Formula  Case  Method  Remark  Increase in s-electron count within the atomic sphere relative to the same atom without the defect
non-crystalline InGaZnO4 formed by cooling at 270 kelvin per picosecond  Zn atom (with a share of the trapped electrons; neighbours O at 2.06, 2.10 and 2.24 Å; nearest metal Zn at 2.57 Å; 1.67 Å from the defect) at an O vacancy (charge 0; the missing O was bonded to 1 In and 2 Zn; nearest metals Zn at 1.7 Å, Zn at 1.7 Å, In at 2.5 Å, Ga at 3.6 Å and Zn at 3.6 Å)  r²SCAN  a learned potential made the glass  0.09